Compound	Space group	Case	Method	Energy of the lowest plasmon by DMFT, for the best-conducting or the mean polarisation [eV]
Ba3FeRu2O9	P63/mmc	double counting: following, bands: pbesol, kelvin: 600, wavelength: 633	PBEsol+DMFT at 600 K with no U on the anions, paramagnetic	1.41
ordered Zr0.5Ti0.5N	R-3m	-	r²SCAN+DMFT at 600 K with no U on the anions, paramagnetic	2.93
LiTiO2	I41/amd	-	r²SCAN+DMFT at 600 K with no U on the anions, paramagnetic	2.25
Sc4TiN5	I4/m	double counting: following, bands: r2scan, kelvin: 600, wavelength: 5000	r²SCAN+DMFT at 600 K with no U on the anions, paramagnetic	1.49